First-principles data

When Cs3RbBr4F4 in Amm2 is calculated with r²SCAN, the bulk elastic modulus is 20 GPa.
We ran GGA-PBEsol on La2AuSi2 in C2/m, no. 12 and found that its mean density of states in a window of roughly ±0.4 eV centred on EF is 0.657 states/eV per atom.